Q: What does DFT (r2SCAN) give for the Ti6WO3 (0001) surface (P6_3/mmc, no. 194)?
A: The specific surface energy is 1.35 J/m^2.

Q: What does DFT (r2SCAN) give for the Be2SnSiP4 (123) surface (I-4, no. 82) (remark: may be polar)?
A: The specific surface energy is 1.18 J/m^2.